DFT results

- Al(CH$_3$)$_3$/Al$_3$Sc(111) adsorption system (Al/Sc-terminated, 4.3 N(CH$_3$)$_2$/nm² preadsorbed), surface cell area 1.16 nm²: rev-vdW-DF2 (remark: this method missed its lab check on clean surfaces; the surface itself rearranges) chemisorption or physisorption energy (negative if bound) -0.87 eV
- AlH3(N(CH3)3) adsorbed on Al/Ni-terminated NiAl(110) precovered with 1.2 iPr-dad per nm², 1.64 nm² cell, iPr-dad: 1,4-diisopropyl-1,4-diazabutadiene: RPBE//rev-vdW-DF2 (remark: the same calculation in rev-vdW-DF2 missed its lab check on clean surfaces) chemisorption or physisorption energy (negative if bound) -0.12 eV
- Ta(CH3)3Cl2 adsorbed on Al-terminated Al3Ta(110) precovered with 3.6 CH3CH(CH2)CH3 per nm², 1.4 nm² cell: rev-vdW-DF2 (remark: this method missed its lab check on clean surfaces) chemisorption or physisorption energy (negative if bound) -0.44 eV
- HCl* on Al/Rh-terminated RhAl(110) precovered with 6.9 Cl*/nm², surface cell area 1.01 nm²: RPBE//rev-vdW-DF2 (remark: the same calculation in rev-vdW-DF2 missed its lab check on clean surfaces; an adsorbed state may be short-lived) chemisorption or physisorption energy (negative if bound) 0.17 eV
- SiHCl$_3$ adsorbed on Co/Si-terminated CoSi(100) precovered with 0.6 iPr-dad per nm², 1.56 nm² cell, iPr-dad: 1,4-diisopropyl-1,4-diazabutadiene: rev-vdW-DF2 (remark: this method missed its lab check on clean surfaces) chemisorption or physisorption energy (negative if bound) -1.82 eV
- Ru(EtCp)2 adsorbed on Al/Ru-terminated RuAl(110): r2SCAN+rVV10//rev-vdW-DF2 (remark: the same calculation in rev-vdW-DF2 missed its lab check; the slab's lower magnetic state isn't used) chemisorption or physisorption energy (negative if bound) -1.50 eV, formation energy w.r.t. Ru(s) + CH$_4$(g) + H$_2$(g) 14.34 eV
- SiH3N(CH3)2 adsorbed on Ni/Si-terminated NiSi(111) precovered with 1.3 iPr-amd per nm², 1.54 nm² cell, iPr-amd: N,N'-diisopropylacetamidinate: r2SCAN+rVV10//rev-vdW-DF2 (remark: the same calculation in rev-vdW-DF2 missed its lab check on clean surfaces; an adsorbed state may be short-lived) chemisorption or physisorption energy (negative if bound) -0.83 eV
- MoI$_4$ on the (110) surface of molybdenum precovered with 3.6 C$_2$H$_5$ species per nm², surface cell area 1.12 nm²: optB88-vdW//rev-vdW-DF2 (remark: the same calculation in rev-vdW-DF2 missed its lab check on clean surfaces; an adsorbed state may be short-lived; it may split as it lands) chemisorption or physisorption energy (negative if bound) -5.17 eV
- C2H4 adsorbed on hydroxylated bixbyite Y2O3(111), with 3.1 bridging OH per nm², coverage 0.52 per nm², intact: rev-vdW-DF2//r2SCAN+rVV10 (remark: not checked against measurements) E$_{slab}$+ads − E$_{slab}$ − E$_{ads}$,free -0.39 eV
- atomic N adsorbed on InP(100)-(2×2), ending in P dimers with one H each, coverage of 0.72 nm⁻²: rev-vdW-DF2//r2SCAN+rVV10 (remark: not checked against measurements; at best metastable, as a reacted form is lower in r2SCAN+rVV10) E$_{slab}$+ads − E$_{slab}$ − E$_{ads}$,free -4.23 eV, adsorption energy relative to ½ N$_2$ 0.93 eV
- Au(111) with adsorbed O$_2$ and no other surface species or termination layer, adsorbed without dissociation, 0.86/nm²: vdW-DF2 (remark: the same calculation in r2SCAN+rVV10 missed its lab check; the real surface's reconstruction is left out) E$_{slab}$+ads − E$_{slab}$ − E$_{ads}$,free -0.13 eV
- C2H4 adsorbed on Ge(100)-(2×1), with one Cl on each dimer atom, coverage 0.78 per nm², intact: HSE06-D3//r2SCAN+rVV10 (remark: not checked against measurements; at best metastable, as a reacted form is lower in r2SCAN+rVV10) E$_{slab}$+ads − E$_{slab}$ − E$_{ads}$,free -0.18 eV
- Cu(dmap)2 adsorbed on Al/Cu-terminated θ-CuAl2(101), dmap: 1-dimethylamino-2-propoxide: optB88-vdW//rev-vdW-DF2 (remark: the same calculation in rev-vdW-DF2 missed its lab check; a bond is so stretched that an adsorbate may be little more than its pieces; some starts fell apart, so it may be short-lived) chemisorption or physisorption energy (negative if bound) -4.36 eV, E$_{form}$ (ref. Cu(s), CH$_4$(g), H$_2$O(g), NH$_3$(g), H$_2$(g)) 5.93 eV
- Al(CH3O)I2 adsorbed on Al-terminated D023-ZrAl3(110): rev-vdW-DF2 (remark: this method missed its lab check) chemisorption or physisorption energy (negative if bound) -3.06 eV, E$_{form}$ (ref. Al(s), CH$_4$(g), H$_2$O(g), HI(g), H$_2$(g)) -4.48 eV
- TiI4 adsorbed on Si(111), with one H on each top Si atom, coverage 0.87 per nm², intact: rev-vdW-DF2//r2SCAN+rVV10 (remark: not checked against measurements) E$_{slab}$+ads − E$_{slab}$ − E$_{ads}$,free -0.44 eV
- Hf(NMe2)4 adsorbed on bare monoclinic ZrO2(001), adsorbed without dissociation, 0.93/nm²: HSE06-D3//r2SCAN+rVV10 (remark: not checked against measurements; partly dissociated, with a bond stretched by over 18%; the clean slab may have lower forms) E$_{slab}$+ads − E$_{slab}$ − E$_{ads}$,free -4.88 eV
- Cl$_2$ on an isolated monolayer of WSe$_2$, adsorbed without dissociation, 0.66/nm²: ωB97M-V//r2SCAN+rVV10 (remark: not checked against measurements) E$_{slab}$+ads − E$_{slab}$ − E$_{ads}$,free -0.14 eV
- Si$_2$H$_6$ adsorbed on the clean β-Si$_3$N$_4$(0001) surface, adsorbed without dissociation, 0.67/nm²: RPBE-D3//r2SCAN+rVV10 (remark: not checked against measurements; the surface is metastable, as it has a lower form; at best metastable, as a reacted form is lower in r2SCAN+rVV10) E$_{slab}$+ads − E$_{slab}$ − E$_{ads}$,free -1.01 eV
- CH$_3$/Ir(211) precovered with hfac at a density of 1.6 nm⁻², 1.82 nm² cell, hfac: hexafluoroacetylacetonate: rev-vdW-DF2 (remark: this method missed its lab check on clean surfaces) chemisorption or physisorption energy (negative if bound) -2.75 eV
- additional Br atom adsorbed on the Si-terminated (10-12) surface of TaSi$_2$ carrying 7.9 preadsorbed Br per nm², surface cell area 1.53 nm²: rev-vdW-DF2 (remark: this method missed its lab check on clean surfaces; the surface itself rearranges; the layer rearranges into a higher form than its reference, and a lower one may exist; an adsorbed state may be short-lived; the layer has a lower arrangement that the search missed; may include a further rebuilding of the surface) chemisorption or physisorption energy (negative if bound) -1.67 eV, change in adsorption energy relative to the clean surface (positive = weaker binding) 1.49 eV
- ZrCl$_4$ adsorption on AlN(10-10) bearing Al–OH and N–H terminations, one per top atom, adsorbed without dissociation, 1.08/nm²: RPBE-D3//r2SCAN+rVV10 (remark: not checked against measurements; the surface is metastable, as it has a lower form) E$_{slab}$+ads − E$_{slab}$ − E$_{ads}$,free -1.92 eV
- CH3 adsorbed on Si-terminated CoSi2(111) precovered with 2.7 Me-amd per nm², 1.49 nm² cell, Me-amd: N,N'-dimethylacetamidinate: rev-vdW-DF2 (remark: this method missed its lab check on clean surfaces; the layer has a lower arrangement that the search missed) chemisorption or physisorption energy (negative if bound) -2.49 eV
- Hf(NMe2)4 adsorbed on GaN(10-10), with one NH2 on each top Ga and one H on each top N, adsorbed without dissociation, 1.01/nm²: RPBE-D3//r2SCAN+rVV10 (remark: not checked against measurements) E$_{slab}$+ads − E$_{slab}$ − E$_{ads}$,free -1.10 eV
- WOF adsorbed on the F-precovered (9.6 nm⁻²), Si-terminated (112) surface of tetragonal WSi$_2$, surface cell area 1.24 nm²: r2SCAN+rVV10//rev-vdW-DF2 (remark: the same calculation in rev-vdW-DF2 missed its lab check on clean surfaces; the surface itself rearranges; the layer rearranges into a higher form than its reference, and a lower one may exist; may include a further rebuilding of the surface) chemisorption or physisorption energy (negative if bound) -5.46 eV, change in adsorption energy relative to the clean surface (positive = weaker binding) 0.66 eV